Calculated properties

## polar Pca2_1 Hf0.5Zr0.5O2(001) slab between the O faces of two RuO2(100) electrodes shorted together, 8 cation planes thick, ordered alloy, rutile RuO2 strained to fit the film, abrupt single-domain model, polarization counted from cubic fluorite, with 1/2 O removed and 1/2 F added for each outermost cation at its top interface, polarized away from the top interface
spin-polarized r2SCAN+rVV10 on geometries relaxed without spin results
remark: the same calculation in HSE06 missed its lab check; sensitive to spin
conduction-band offset from the electrode Fermi level (P away from the interface): 3.09 eV
electron Schottky barrier height with polarization pointing toward the interface: 1.87 eV
depth of the valence-band maximum below the electrode Fermi level (P away from the interface): 1.50 eV
hole barrier height for polarization directed toward the interface: 2.72 eV

## wurtzite-phase AlN (0001) layer between two grounded Ru (0001) contacts, 16 cation planes thick, hcp Ru strained to fit the film, abrupt single-domain model
PBEsol with a finer k-mesh on r2SCAN+rVV10 geometries results
remark: the same calculation in HSE06 missed its lab check; sensitive to the k-mesh
conduction-band offset from the electrode Fermi level (P away from the interface): 2.58 eV
electron Schottky barrier height with polarization pointing toward the interface: 2.68 eV
depth of the valence-band maximum below the electrode Fermi level (P away from the interface): 1.64 eV
hole barrier height for polarization directed toward the interface: 1.54 eV

## WZ Zn0.67Mg0.33O(0001) between Mo-terminated MoN(0001) plates with no voltage across them, 8 cation planes thick, ordered alloy with zigzag chains of the rarer cation, NiAs-type MoN strained to fit the film, single domain
HSE06 band edges on the r2SCAN+rVV10 line-up results
remark: this method missed its lab check; an interface reacted; carriers spilled into the film in r2SCAN+rVV10, so barriers and fields reflect a pinned band edge, not the interface
conduction-band offset from the electrode Fermi level (P away from the interface): -0.03 eV
electron Schottky barrier height with polarization pointing toward the interface: -0.43 eV
depth of the valence-band maximum below the electrode Fermi level (P away from the interface): 3.50 eV
hole barrier height for polarization directed toward the interface: 3.89 eV

## polar Pca2_1 Hf0.5Zr0.5O2(001) slab between the N faces of two TiN(111) electrodes shorted together, 8 cation planes thick, ordered alloy, rock-salt TiN strained to fit the film, abrupt single-domain model, polarization counted from cubic fluorite, with 1 O added for each outermost cation at its top interface, polarized away from the top interface
TASK on r2SCAN+rVV10 geometries results
remark: the same calculation in HSE06 missed its lab check; an electrode reconstructed; sensitive to spin
conduction-band offset from the electrode Fermi level (P away from the interface): 4.32 eV
electron Schottky barrier height with polarization pointing toward the interface: 4.92 eV
depth of the valence-band maximum below the electrode Fermi level (P away from the interface): 1.04 eV
hole barrier height for polarization directed toward the interface: 0.44 eV

## shorted thin-film capacitor of wurtzite-structured AlN(0001) with Ti-terminated TiN(111) as top and bottom electrodes, 8 cation planes thick, rock-salt TiN strained to fit the film, abrupt single-domain model, with 1/3 N removed for each outermost cation at its top interface, polarized away from the top interface
PBEsol with a finer k-mesh on r2SCAN+rVV10 geometries results
remark: the same calculation in HSE06 missed its lab check
conduction-band offset from the electrode Fermi level (P away from the interface): 0.85 eV
electron Schottky barrier height with polarization pointing toward the interface: 2.09 eV
depth of the valence-band maximum below the electrode Fermi level (P away from the interface): 3.41 eV
hole barrier height for polarization directed toward the interface: 2.17 eV

## Ru/o-Hf0.5Zr0.5O2/Ru stack in short circuit ((111)-oriented Pca2_1 film, (0001)-oriented metal), 6 cation planes thick, ordered alloy, hcp Ru strained to fit the film, abrupt single-domain model, polarization counted from cubic fluorite, with Al in place of the metal of the electrode's first plane at its top interface, polarized toward the top interface
RPBE on r2SCAN+rVV10 geometries results
remark: the same calculation in HSE06 missed its lab check
conduction-band offset from the electrode Fermi level (P away from the interface): 1.54 eV
electron Schottky barrier height with polarization pointing toward the interface: 1.23 eV
depth of the valence-band maximum below the electrode Fermi level (P away from the interface): 2.58 eV
hole barrier height for polarization directed toward the interface: 2.89 eV

## polar orthorhombic Hf0.5Zr0.5O2(111) thin film (space group Pca2_1) with platinum (111) top and bottom electrodes shorted together, 6 cation planes thick, ordered alloy, fcc Pt strained to fit the film, abrupt single-domain model, polarization counted from cubic fluorite, with Y in place of all the outermost cations and 1/2 O removed for each outermost cation at its top interface, polarized toward the top interface
RPBE on r2SCAN+rVV10 geometries results
remark: the same calculation in HSE06 missed its lab check; an electrode reconstructed
conduction-band offset from the electrode Fermi level (P away from the interface): 2.13 eV
electron Schottky barrier height with polarization pointing toward the interface: 2.47 eV
depth of the valence-band maximum below the electrode Fermi level (P away from the interface): 1.94 eV
hole barrier height for polarization directed toward the interface: 1.60 eV

## a shorted capacitor of polar (Pca21) Hf0.5Zr0.5O2 (001) between TaC(110) electrodes, 8 cation planes thick, ordered alloy, rock-salt TaC strained to fit the film, abrupt single-domain model, polarization counted from cubic fluorite
RPBE on r2SCAN+rVV10 geometries results
remark: the same calculation in HSE06 missed its lab check
conduction-band offset from the electrode Fermi level (P away from the interface): 1.83 eV
electron Schottky barrier height with polarization pointing toward the interface: 0.71 eV
depth of the valence-band maximum below the electrode Fermi level (P away from the interface): 2.28 eV
hole barrier height for polarization directed toward the interface: 3.41 eV

## (001)-oriented tetragonal P4mm PbTiO3 sandwiched between SrO-terminated SrRuO3(001) (bottom) and Au(001) (top), with the electrodes shorted, 17 cation planes thick, ending in TiO2, cubic perovskite SrRuO3 and fcc Au strained to fit the film, abrupt single-domain model, polarized away from the top interface
r2SCAN+rVV10 results
remark: the same calculation in HSE06 missed its lab check; the top electrode is strained by up to 5.7%; sensitive to the k-mesh; carriers spilled into the film in r2SCAN+rVV10, so barriers and fields reflect a pinned band edge, not the interface
conduction-band offset from the electrode Fermi level (P away from the interface): 0.93 eV
electron Schottky barrier height with polarization pointing toward the interface: -0.34 eV
depth of the valence-band maximum below the electrode Fermi level (P away from the interface): 1.03 eV
hole barrier height for polarization directed toward the interface: 2.30 eV

## Mo/o-Hf0.5Zr0.5O2/Mo stack in short circuit ((001)-oriented Pca2_1 film, (110)-oriented metal), 8 cation planes thick, ordered alloy, bcc Mo strained to fit the film, abrupt single-domain model, polarization counted from cubic fluorite, with Zr in place of all the outermost cations at its top interface, polarized toward the top interface
TASK on r2SCAN+rVV10 geometries results
remark: the same calculation in HSE06 missed its lab check
conduction-band offset from the electrode Fermi level (P away from the interface): 1.98 eV
electron Schottky barrier height with polarization pointing toward the interface: 2.54 eV
depth of the valence-band maximum below the electrode Fermi level (P away from the interface): 3.37 eV
hole barrier height for polarization directed toward the interface: 2.81 eV

## a shorted capacitor of wurtzite Al0.67Sc0.33N (0001) between Mo(110) electrodes, 8 cation planes thick, ordered alloy with zigzag chains of the rarer cation, bcc Mo strained to fit the film, single domain, with Ti in place of the metal of the electrode's first plane at its top interface, polarized toward the top interface
RPBE on r2SCAN+rVV10 geometries results
remark: the same calculation in HSE06 missed its lab check; an interface reacted
conduction-band offset from the electrode Fermi level (P away from the interface): 0.92 eV
electron Schottky barrier height with polarization pointing toward the interface: 0.74 eV
depth of the valence-band maximum below the electrode Fermi level (P away from the interface): 2.03 eV
hole barrier height for polarization directed toward the interface: 2.21 eV

## short-circuited RuAl(110)/Hf0.5Zr0.5O2(001)/RuAl(110) capacitor with a ferroelectric Pca2_1 film, 8 cation planes thick, ordered alloy, CsCl-type RuAl strained to fit the film, abrupt single-domain model, polarization counted from cubic fluorite, with 1/2 O added and 1/2 H added for each outermost cation at its top interface, polarized away from the top interface
RPBE on r2SCAN+rVV10 geometries results
remark: the same calculation in HSE06 missed its lab check
conduction-band offset from the electrode Fermi level (P away from the interface): 1.44 eV
electron Schottky barrier height with polarization pointing toward the interface: 1.54 eV
depth of the valence-band maximum below the electrode Fermi level (P away from the interface): 2.72 eV
hole barrier height for polarization directed toward the interface: 2.62 eV

## w-Al0.67Sc0.33N(0001) capacitor (Au(001) electrodes, shorted, V = 0), 8 cation planes thick, ordered alloy with zigzag chains of the rarer cation, fcc Au strained to fit the film, abrupt single-domain model
PBEsol on r2SCAN+rVV10 geometries results
remark: the same calculation in HSE06 missed its lab check
conduction-band offset from the electrode Fermi level (P away from the interface): 1.69 eV
electron Schottky barrier height with polarization pointing toward the interface: 1.13 eV
depth of the valence-band maximum below the electrode Fermi level (P away from the interface): 0.91 eV
hole barrier height for polarization directed toward the interface: 1.47 eV

## polar Pca2_1 Hf0.5Zr0.5O2(001) slab between the Nb faces of two NbN(111) electrodes shorted together, 8 cation planes thick, ordered alloy, rock-salt NbN strained to fit the film, abrupt single-domain model, polarization counted from cubic fluorite
RPBE on r2SCAN+rVV10 geometries results
remark: the same calculation in HSE06 missed its lab check; an electrode reconstructed; a band edge may be pinned at the Fermi level; electrons in the film probably pin an interface's barrier
electron Schottky barrier height with polarization pointing toward the interface: 0.33 eV

## a shorted capacitor of polar (Pca21) ZrO2 (001) between Ti-ended TiC(111) electrodes, 8 cation planes thick, rock-salt TiC strained to fit the film, abrupt single-domain model, polarization counted from cubic fluorite
PBEsol on r2SCAN+rVV10 geometries results
remark: the same calculation in HSE06 missed its lab check; the film became distorted at an interface
conduction-band offset from the electrode Fermi level (P away from the interface): 0.46 eV
electron Schottky barrier height with polarization pointing toward the interface: 0.34 eV
depth of the valence-band maximum below the electrode Fermi level (P away from the interface): 3.38 eV
hole barrier height for polarization directed toward the interface: 3.49 eV

## shorted BaTiO3-based FeCAP (P4mm phase, (001) orientation) with Pt(001) electrodes, 25 cation planes thick, ending in BaO, fcc Pt strained to fit the film, abrupt single-domain model
LDA on r2SCAN+rVV10 geometries results
remark: the same calculation in HSE06 missed its lab check
conduction-band offset from the electrode Fermi level (P away from the interface): 0.42 eV
electron Schottky barrier height with polarization pointing toward the interface: 0.81 eV
depth of the valence-band maximum below the electrode Fermi level (P away from the interface): 1.36 eV
hole barrier height for polarization directed toward the interface: 0.98 eV

## shorted PbTiO3-based FeCAP (P4mm phase, (001) orientation) with Fe(001) electrodes, 17 cation planes thick, ending in TiO2, bcc Fe strained to fit the film, abrupt single-domain model
LDA on r2SCAN+rVV10 geometries results
remark: the same calculation in HSE06 missed its lab check; carriers spilled into the film in r2SCAN+rVV10, so barriers and fields reflect a pinned band edge, not the interface; electrons in the film probably pin an interface's barrier
conduction-band offset from the electrode Fermi level (P away from the interface): 0.19 eV
electron Schottky barrier height with polarization pointing toward the interface: -0.31 eV
depth of the valence-band maximum below the electrode Fermi level (P away from the interface): 1.41 eV
hole barrier height for polarization directed toward the interface: 1.92 eV

## zero-bias (short-circuit) capacitor with Rh(110) contacts on both faces of a P42/nmc ZrO2(100) layer, 8 cation planes thick, clamped to the polar phase's lattice, pseudocubic indices, fourfold axis in the plane along the polar phase's long axis, fcc Rh strained to fit the film, abrupt single-domain model
TASK on r2SCAN+rVV10 geometries results
remark: the same calculation in HSE06 missed its lab check
n-type Schottky barrier height ΦBn (mean of the two interfaces): 2.09 eV
ΦBp (mean of top and bottom interfaces): 3.23 eV

## zero-bias (short-circuit) capacitor with Ru(0001) contacts on both faces of a P42/nmc ZrO2(100) layer, 8 cation planes thick, clamped to the polar phase's lattice, pseudocubic indices, fourfold axis in the plane along the polar phase's long axis, hcp Ru strained to fit the film, abrupt single-domain model
TASK on r2SCAN+rVV10 geometries results
remark: the same calculation in HSE06 missed its lab check; the electrode is strained by up to 5.5%; the film's middle turned polar
n-type Schottky barrier height ΦBn (mean of the two interfaces): 1.81 eV
ΦBp (mean of top and bottom interfaces): 3.30 eV

## Ru/o-HfO2/Ru stack in short circuit ((111)-oriented Pca2_1 film, (0001)-oriented metal), 6 cation planes thick, hcp Ru strained to fit the film, abrupt single-domain model, polarization counted from cubic fluorite, with 1/2 N added for each outermost cation at its top interface, polarized away from the top interface
TASK on r2SCAN+rVV10 geometries results
remark: the same calculation in HSE06 missed its lab check
conduction-band offset from the electrode Fermi level (P away from the interface): 3.03 eV
electron Schottky barrier height with polarization pointing toward the interface: 2.83 eV
depth of the valence-band maximum below the electrode Fermi level (P away from the interface): 2.77 eV
hole barrier height for polarization directed toward the interface: 2.98 eV

## polar Pca2_1 ZrO2(001) slab between the Ti faces of two TiN(111) electrodes shorted together, 8 cation planes thick, rock-salt TiN strained to fit the film, abrupt single-domain model, polarization counted from cubic fluorite, with 1/2 O removed and 1/2 F added for each outermost cation at its top interface, polarized away from the top interface
RPBE on r2SCAN+rVV10 geometries results
remark: the same calculation in HSE06 missed its lab check; a band edge is near the Fermi level in r2SCAN+rVV10, so carriers may spill into the film; electrons in the film probably pin an interface's barrier
conduction-band offset from the electrode Fermi level (P away from the interface): 0.66 eV
electron Schottky barrier height with polarization pointing toward the interface: 0.21 eV
depth of the valence-band maximum below the electrode Fermi level (P away from the interface): 3.31 eV
hole barrier height for polarization directed toward the interface: 3.76 eV

## a shorted capacitor of tetragonal (P4mm) PbZr0.5Ti0.5O3 (001) between Co-ended CoAl(001) electrodes, 16 cation planes thick, ending in (Zr,Ti)O2 below and PbO above, ordered alloy, CsCl-type CoAl strained to fit the film, abrupt single-domain model, polarized away from the top interface
PBEsol with a finer k-mesh on r2SCAN+rVV10 geometries results
remark: the same calculation in HSE06 missed its lab check; sensitive to spin; a band edge is near the Fermi level in r2SCAN+rVV10, so carriers may spill into the film
conduction-band offset from the electrode Fermi level (P away from the interface): 1.26 eV
electron Schottky barrier height with polarization pointing toward the interface: 0.01 eV
depth of the valence-band maximum below the electrode Fermi level (P away from the interface): 1.15 eV
hole barrier height for polarization directed toward the interface: 2.41 eV

## Mo/o-HfO2/Mo stack in short circuit ((001)-oriented Pca2_1 film, (110)-oriented metal), 8 cation planes thick, bcc Mo strained to fit the film, abrupt single-domain model, polarization counted from cubic fluorite, with 1/2 N added for each outermost cation at its top interface, polarized toward the top interface
LDA on r2SCAN+rVV10 geometries results
remark: the same calculation in HSE06 missed its lab check
conduction-band offset from the electrode Fermi level (P away from the interface): 1.53 eV
electron Schottky barrier height with polarization pointing toward the interface: 1.51 eV
depth of the valence-band maximum below the electrode Fermi level (P away from the interface): 2.76 eV
hole barrier height for polarization directed toward the interface: 2.78 eV

## shorted thin-film capacitor of wurtzite-structured Al0.86B0.14N(0001) with Ta-terminated TaN(111) as top and bottom electrodes, 8 cation planes thick, ordered alloy with zigzag chains of the rarer cation, rock-salt TaN strained to fit the film, single domain
LDA on r2SCAN+rVV10 geometries results
remark: the same calculation in HSE06 missed its lab check; an interface reacted
conduction-band offset from the electrode Fermi level (P away from the interface): 1.91 eV
electron Schottky barrier height with polarization pointing toward the interface: 1.98 eV
depth of the valence-band maximum below the electrode Fermi level (P away from the interface): 2.62 eV
hole barrier height for polarization directed toward the interface: 2.55 eV